Computed values

When As2 Au1 Ba2 Hg1 (space group P-6m2) is calculated with r2SCAN+SOC, the cell volume per atom is 29 Å³ per atom.

We ran PET-MAD-S 1.6 (machine-learned potential) on Ag2 Se1 Te2 (space group C2/m) and found that its cell volume per atom is 27 Å³ per atom.

When MgHg3S2Te2 (space group Amm2) is calculated with hybrid DFT (HSE06), the cell volume per atom is 30 Å³ per atom.

We ran DFT (r2SCAN) on Ga1 In3 (space group Pm-3m) and found that its cell volume per atom is 24 Å³ per atom.